DFT results

compound  symmetry  theory  mean distance between the rhodium site and the 12 closest atoms [Å]
RhCu$_2$Al$_2$  Cm  DFT-r2SCAN  2.650